Crystal & Space group & System & Functional & Remark & Result \\
\hline
sodium zinc indium sulfide NaZn2InS4 & #8 & - & DD-r²SCANH & - & calculated band gap 2.97 eV \\
Pd6Sb2P & P31m & neutral Pd vacancy (11-fold site), 27-atom cell & HSEsol & - & density of states within about 0.4 eV of the Fermi level 0.398 states/eV per atom \\
Sr2MnZnO2S2 & #8 & Ga_Zn, substituted fraction x = 1/4 & SOGGA & doubtful & net spin moment of the cell 0.044 μB; largest spin moment on one atom 4.066 μB \\
platinum boride Pt2B & #194 & Sc_Pt, substituted fraction x = 1/16 & SOGGA & doubtful: it includes the strain energy of another functional's geometry & substitution energy -2.05 eV \\
InGa3As3Sb & Pm & Te substituting for As (next to 3 Ga and 1 In), 1 in 12 & r²SCAN & - & calculated gap between filled and empty levels 0.000 eV \\
calcium oxide CaO3 & - & (010) slab, t ≈ 9 Å, outermost O atoms replaced with Se & HSE06 & - & ionization potential 6.58 eV \\
lithium barium arsenide Li2BaAs2 & #139 & (1 0 0) slab, film 6.7 angstroms in thickness & r²SCAN & - & ionization potential 2.77 eV \\
Al5N4P & #119 & - & r²SCAN+rVV10 & - & density of states within about 0.4 eV of the Fermi level 0.047 states/eV per atom \\
Zr-Cu-Al compound ZrCuAl2 & #123 & C_i^{0}, simulation box of 32 atoms & LDA & - & density of states within about 0.4 eV of the Fermi level 0.361 states/eV per atom \\
Ta-Pd compound Ta2Pd3 & #139 & Nb_Ta, substituted fraction x = 1/10 & HSE06 & - & substitution energy -0.04 eV \\
ordered GeTe0.5S1.5 & #5 & - & PBEsol & doubtful & hole mass (harmonic mean over directions) 1.125 m_e \\
4H-ZnS & #186 & Te_S (site 1 of 2), substituted fraction x = 1/16 & r²SCAN+D3(BJ)-ATM+SOC & - & substitution energy 1.57 eV \\
Sc2Te3 & R-3c & (0001) surface, 13.2 Å film & HSE06 & - & surface energy 0.02 J/m² \\
CoNi2 & - & (0001) film, about 12 Å thick ({111} on the underlying cubic axes), with Pt for the outermost Ni & BLYP & - & work function 5.08 eV \\
GaNbO4 & P2/c & - & PBEsol & - & elastic Debye temperature 553.6 K \\
Y2ScGaN4 & C2/m & (010) surface, 6.5 Å film & HSE06 & - & calculated band gap 2.04 eV \\